Computed values

- Mg-Cu-Al compound Mg2CuAl (P4mm): DFT (r2SCAN) mean density of states in a window of roughly ±0.2 eV centred on EF 0.326 states/eV per atom, avg. Fermi velocity vF 10.36 10⁵ m/s
- Sc-Pd-Cu compound Sc3Pd2Cu (P4/mmm): SevenNet-l3i5 (machine-learned potential) lowest optical-branch frequency at the BZ center (negative for an imaginary mode) 51.85 cm⁻¹
- Mg2Zn3S5 (Imm2), (100) surface, 3.9 Å film: DFT (r2SCAN) VBM depth below vacuum 6.6 eV
- PtLaGeSi (P21/m), aluminum-for-germanium substitution (AlGe), 1/8 substitution: DFT (r2SCAN) mean density of states in a window of roughly ±0.4 eV centred on EF 0.353 states/eV per atom